Formula & Space group & Theory & Remark & Formation enthalpy [eV per atom] & lab value \\
\hline
Cu2CoPbSe4 & I-42m & revTPSS & doubtful: it includes the strain energy of another functional's geometry & -0.09 & - \\
Ta3VMoC5 & Cm & PBEsol & - & -0.48 & - \\
Mo3TaC2N2 & R-3m & r2SCAN & - & -0.25 & - \\
Sc4GaC2Pb & P-6m2 & PBEsol & - & -0.62 & - \\
Zn2SnGeO6 & R3 & SevenNet-l3i5 (machine-learned potential) & - & -1.50 & - \\
Pd2Cu5 & C2/c & PBEsol & - & -0.07 & - \\
Ti3Ag3Ir2 & R-3m & r2SCAN & - & -0.08 & - \\
NpCuAsO & P4/nmm & PBEsol & - & -1.41 & - \\
TiCrNi6 & Pmm2 & r2SCAN & - & -0.18 & - \\
Cs2CdAsH & P21/m & r2SCAN & - & -0.43 & - \\
Mn2CoPt2Fe3 & Amm2 & PBEsol & - & -0.03 & - \\
YAlC & Cmcm & HSE06 & doubtful: it includes the strain energy of another functional's geometry & -0.51 & - \\
Co3PtPdNi7 & Fmmm & PBEsol & - & 0.01 & - \\
CaRh3Ge2 & P6/mmm & PET-MAD-S 1.6 (machine-learned potential) & - & -0.76 & - \\
C5H13Cl3N2Mg & P21 & optB88-vdW & doubtful: it includes the strain energy of another functional's geometry & -0.57 & - \\
VBAsO & P4/nmm & PBEsol & - & -0.37 & - \\
LaNdBiO2 & P4/mmm & PBEsol & - & -2.67 & - \\
Rb2CaCl2Br2 & I4/mmm & SevenNet-l3i5 (machine-learned potential) & - & -2.12 & - \\
Ir2Ni4In2C & P4/mmm & MACE-MPA-0 (machine-learned potential) & - & -0.06 & - \\
Pd3C & R-3c & r2SCAN & - & 0.13 & - \\
C6H9InF3NO & P21/c & rVV10 & - & -0.68 & - \\
NbVO5 & P4/nmm & TPSS & doubtful: it includes the strain energy of another functional's geometry & -2.47 & - \\
CaMgGa2Al & I-4m2 & PBEsol & - & -0.37 & - \\
CBrN & Pmmn & PET-MAD-S 1.6+D3(BJ) (machine-learned potential) & - & 0.36 & formation enthalpy = 33.58 kcal/mol, or 0.4854 eV/atom (298 K) \\
Li3MgAl4 & P-4m2 & PBEsol & - & -0.08 & - \\
Bi3Se3O2 & I4/mmm & GAM & doubtful: it includes the strain energy of another functional's geometry & -0.56 & - \\
CuMn2Al3 & P4/mmm & PBEsol & - & -0.24 & - \\
MnCo7 & Fm-3m & r2SCAN & doubtful: it includes the strain energy of another functional's geometry & -0.01 & - \\
SrClI & C2/m & vdW-DF2 & - & -2.45 & - \\
PtNiAl2 & P4/mmm & r2SCAN & - & -0.85 & - \\
SbScSeTe2 & R3m & rev-vdW-DF2 & - & -0.78 & - \\
Mo4ZrSTe9 & Cm & r2SCAN+rVV10 & - & -0.45 & - \\